BrNSr2 in R-3m by DFT-PBEsol => lowest zone-centre optic mode frequency (negative when imaginary) 80.35 cm⁻¹, relative permittivity ε_r (electronic contribution, averaged over directions) 5.144, mean phonon thermal conductivity κ_ph at a temperature of 300 K 3.249 W m-1 K-1, phonon thermal conductivity perpendicular to the c-axis at 300 K 3.767 W m-1 K-1, κ_ph ∥ c at 300 K 2.215 W m-1 K-1, isotopically pure lattice thermal conductivity κ_pure at 300 K, averaged over x, y and z 3.274 W m-1 K-1
AlMoNiW in F-43m by EAM (force field) => lowest zone-centre optic mode frequency (negative when imaginary) 170.4 cm⁻¹